Computed values

Te-substituted 4H-SiC (P63mc, dopant concentration 7.6×10²⁰ cm⁻³, 1.56% of Si positions), dopants: neutral and periodic, site: hexagonal, neighbors: 4 C, lattice: undoped r2SCAN, site symmetry: 3m, SOC: off / LAK on r2SCAN geometries (remark: not checked against measurements; another form is close in energy, and other methods may prefer it) / E(lowest split CBM level, doped) − E_CBM(undoped): -1.260 eV / spectral weight of the lowest CBM-derived level: 9 % / doping-induced shift of the second-lowest level of the split conduction band edge: -0.042 eV / spectral weight of the second-lowest level of the split conduction band edge: 65 % / dopant-induced energy shift of the third-lowest level arising from conduction-band-edge splitting: 0.046 eV / spectral weight of the third-lowest level into which the conduction band edge splits: 19 %
2H-phase WSe2 (P63/mmc) with 12.5% substitution of Ta for W (dopant density 2.0×10²¹ cm⁻³), layered bulk, neutral dopants in a periodic supercell, undoped r2SCAN+rVV10 lattice parameters, without SOC / LAK on r2SCAN+rVV10 geometries (remark: not checked against measurements) / energy shift of the lowest minority-spin split CBM level relative to the undoped host: 0.090 eV / spectral weight of the lowest minority-spin CBM-derived level: 78 % / doping-induced energy shift of the second-lowest CBM sublevel, minority spin: 0.200 eV / minority-spin spectral weight of the second-lowest level of the split conduction band edge: 15 %
InGaZnO4 (R3m) with Sb on 11.1% of the In sites (1.4×10²¹ cm⁻³), crystal with Ga and Zn in separate layers, periodic array of neutral dopants, at the undoped r2SCAN lattice, no spin-orbit coupling / LAK on r2SCAN geometries (remark: not checked against measurements; the conduction band edge is ill-defined) / E(lowest split CBM level, doped) − E_CBM(undoped): -0.800 eV / spectral weight of the lowest CBM-derived level: 55 % / doping-induced shift of the second-lowest level of the split conduction band edge: 0.759 eV / spectral weight of the second-lowest level of the split conduction band edge: 43 %
Ge-substituted 4H-SiC (P63mc, dopant concentration 7.6×10²⁰ cm⁻³, 1.56% of C positions), periodically repeated neutral dopants, k site coordinated by 4 Si, r2SCAN lattice constants of the pristine host, site symmetry 3m, no SOC / LAK on r2SCAN geometries (remark: not checked against measurements; another form is close in energy, and other methods may prefer it) / E(lowest split CBM level, doped) − E_CBM(undoped): -0.070 eV / spectral weight of the lowest CBM-derived level: 21 % / doping-induced shift of the second-lowest level of the split conduction band edge: -0.012 eV / spectral weight of the second-lowest level of the split conduction band edge: 58 % / dopant-induced energy shift of the third-lowest level arising from conduction-band-edge splitting: 0.083 eV / spectral weight of the third-lowest level into which the conduction band edge splits: 11 %
nitrogen-doped Si3Ge (P-4m2) containing 7.5×10²⁰ cm⁻³ of substitutional N_Ge (6.25% of that sublattice), ordered alloy, periodic array of neutral dopants, at the undoped r2SCAN lattice, site symmetry m, no spin-orbit coupling / TASK on r2SCAN geometries (remark: not checked against measurements; another form is close in energy, and other methods may prefer it) / energy shift of the lowest minority-spin split CBM level relative to the undoped host: -0.097 eV / spectral weight of the lowest minority-spin CBM-derived level: 73 % / doping-induced energy shift of the second-lowest CBM sublevel, minority spin: 0.264 eV / minority-spin spectral weight of the second-lowest level of the split conduction band edge: 15 %
hexagonal 2H-WSe2 (P63/mmc) with Se sites 1.56% occupied by N (5.0×10²⁰ dopants/cm³), layered bulk, neutral dopants in a periodic supercell, undoped r2SCAN+rVV10 lattice parameters, without SOC / r2SCAN on r2SCAN+rVV10 geometries (remark: not checked against measurements; its carriers are neither clearly free nor bound) / energy shift of the lowest minority-spin split CBM level relative to the undoped host: 0.041 eV / spectral weight of the lowest minority-spin CBM-derived level: 79 % / doping-induced energy shift of the second-lowest CBM sublevel, minority spin: 0.160 eV / minority-spin spectral weight of the second-lowest level of the split conduction band edge: 13 %
InGaZnO4 (R3m) containing 1.4×10²¹ cm⁻³ of Sb_Zn defects (11.1% of Zn sites), Ga and Zn on separate crystal planes, periodically arranged neutral dopants, cell fixed to the undoped r2SCAN one, spin-orbit interaction omitted / LAK on r2SCAN geometries (remark: not checked against measurements) / E(lowest split CBM level, doped) − E_CBM(undoped): -1.082 eV / spectral weight of the lowest CBM-derived level: 41 % / doping-induced shift of the second-lowest level of the split conduction band edge: 0.551 eV / spectral weight of the second-lowest level of the split conduction band edge: 57 %
heavily tellurium-doped 3C-SiC (F-43m, doping concentration 1.5×10²¹ cm⁻³, 3.12% C-site substitution), regularly spaced neutral dopants, constrained to the pristine r2SCAN cell, no SO coupling / HSE06 on r2SCAN geometries (remark: not checked against measurements) / E(lowest split CBM level, doped) − E_CBM(undoped): -0.911 eV / spectral weight of the lowest CBM-derived level: 32 % / doping-induced shift of the second-lowest level of the split conduction band edge: 0.027 eV / spectral weight of the second-lowest level of the split conduction band edge: 66 %
4H-SiC (space group P6₃mc) in which Bi replaces 6.25% of the Si atoms (3.0×10²¹ cm⁻³), periodically repeated neutral dopants, k site coordinated by 4 C, r2SCAN lattice constants of the pristine host, site symmetry 3m, no SOC / HSE06 on r2SCAN geometries (remark: not checked against measurements; another form is close in energy, and other methods may prefer it; the conduction band edge is ill-defined) / E(lowest split CBM level, doped) − E_CBM(undoped): -1.043 eV / spectral weight of the lowest CBM-derived level: 12 % / doping-induced shift of the second-lowest level of the split conduction band edge: -0.193 eV / spectral weight of the second-lowest level of the split conduction band edge: 63 % / dopant-induced energy shift of the third-lowest level arising from conduction-band-edge splitting: -0.071 eV / spectral weight of the third-lowest level into which the conduction band edge splits: 15 %
hexagonal 2H-WS2 (P63/mmc) with S sites 1% occupied by Br (3.7×10²⁰ dopants/cm³), layered bulk, neutral dopants in a periodic supercell, undoped r2SCAN+rVV10 lattice parameters, without SOC / r2SCAN on r2SCAN+rVV10 geometries (remark: not checked against measurements; its carriers are neither clearly free nor bound; the conduction band edge is ill-defined) / E(lowest split CBM level, doped) − E_CBM(undoped): -0.095 eV / spectral weight of the lowest CBM-derived level: 68 % / doping-induced shift of the second-lowest level of the split conduction band edge: 0.042 eV / spectral weight of the second-lowest level of the split conduction band edge: 24 %
hexagonal 2H-WS2 (P63/mmc) with S sites 2.08% occupied by Cl (7.7×10²⁰ dopants/cm³), layered bulk, neutral dopants in a periodic supercell, undoped r2SCAN+rVV10 lattice parameters, without SOC / r2SCAN on r2SCAN+rVV10 geometries (remark: not checked against measurements) / E(lowest split CBM level, doped) − E_CBM(undoped): -0.188 eV / spectral weight of the lowest CBM-derived level: 28 % / doping-induced shift of the second-lowest level of the split conduction band edge: -0.091 eV / spectral weight of the second-lowest level of the split conduction band edge: 14 % / dopant-induced energy shift of the third-lowest level arising from conduction-band-edge splitting: -0.038 eV / spectral weight of the third-lowest level into which the conduction band edge splits: 27 %
heavily phosphorus-doped 3C-SiC (F-43m, doping concentration 1.5×10²¹ cm⁻³, 3.12% C-site substitution), regularly spaced neutral dopants, constrained to the pristine r2SCAN cell, no SO coupling / TASK on r2SCAN geometries (remark: not checked against measurements) / E(lowest split CBM level, doped) − E_CBM(undoped): -0.356 eV / spectral weight of the lowest CBM-derived level: 33 % / doping-induced shift of the second-lowest level of the split conduction band edge: -0.040 eV / spectral weight of the second-lowest level of the split conduction band edge: 66 %
4H-SiC (space group P6₃mc) in which Al replaces 2.78% of the C atoms (1.3×10²¹ cm⁻³), periodically repeated neutral dopants, k site coordinated by 4 Si, r2SCAN lattice constants of the pristine host, site symmetry 3m, no SOC / TASK on r2SCAN geometries (remark: not checked against measurements; another form is close in energy, and other methods may prefer it) / energy shift of the lowest minority-spin split CBM level relative to the undoped host: 0.063 eV / spectral weight of the lowest minority-spin CBM-derived level: 72 % / doping-induced energy shift of the second-lowest CBM sublevel, minority spin: 0.218 eV / minority-spin spectral weight of the second-lowest level of the split conduction band edge: 22 %
heavily bismuth-doped 3C-SiC (F-43m, doping concentration 1.5×10²¹ cm⁻³, 3.12% C-site substitution), regularly spaced neutral dopants, constrained to the pristine r2SCAN cell, no SO coupling / r²SCAN (remark: not checked against measurements) / E(lowest split CBM level, doped) − E_CBM(undoped): -0.648 eV / spectral weight of the lowest CBM-derived level: 31 % / doping-induced shift of the second-lowest level of the split conduction band edge: 0.121 eV / spectral weight of the second-lowest level of the split conduction band edge: 65 %
InP (F-43m) with Ge on 3.12% of the In sites (6.1×10²⁰ cm⁻³), periodic array of neutral dopants, at the undoped r2SCAN+rVV10 lattice, no spin-orbit coupling / r²SCAN (remark: not checked against measurements; its carriers are neither clearly free nor bound; the conduction band edge is ill-defined) / E(lowest split CBM level, doped) − E_CBM(undoped): -0.228 eV / spectral weight of the lowest CBM-derived level: 74 % / doping-induced shift of the second-lowest level of the split conduction band edge: 0.358 eV / spectral weight of the second-lowest level of the split conduction band edge: 24 %
InGaZnO4 (R3m) containing 1.4×10²¹ cm⁻³ of W_In defects (11.1% of In sites), Ga and Zn on separate crystal planes, periodically arranged neutral dopants, cell fixed to the undoped r2SCAN one, site point group m, spin-orbit interaction omitted / HSE06 on r2SCAN geometries (remark: not checked against measurements; dopant states pin the Fermi level, so the carrier count is an estimate) / doping-induced conduction band edge shift ΔEc for the lowest split level (majority spin): -0.091 eV / lowest majority-spin CBM sublevel spectral weight: 75 % / shift of the second-lowest majority-spin component of the split CBM relative to the undoped CBM: 0.375 eV / spectral weight of the second-lowest level into which the conduction band edge splits (majority spin): 9 % / shift on doping of the third-lowest level into which the conduction band edge splits (majority spin): 0.528 eV / spectral weight of the third-lowest level into which the conduction band edge splits (majority spin): 15 %